Simulation summary

* amorphous SiO$_{2}$ surface model (OH coverage = 4.1 nm⁻²), band of the umbrella of CH3 bonded to O (3 modes per cell) at the reacting site before the step O-H* + O-Hf(OMe)3* → (O)2Hf(OMe)2* + MeOH (earlier: Hf(OMe)4 monomer binds at O-H and loses OMe as MeOH), supercell cross-section 1.5 nm²: r²SCAN+rVV10 (remark: such values missed their lab check in r2SCAN+rVV10; one small patch, and a learned potential made the glass) intensity-weighted band centre (harmonic) 1467 cm⁻¹, harmonic band position after H → D exchange 1102 cm⁻¹